formula; symmetry; functional; average volume per atom [Å³ per atom]
VTaO4; Cmc21, No. 36; DFT (PBEsol); 11.4
HfZr2GeO8; P-4m2, No. 115; DFT (PBEsol); 10.8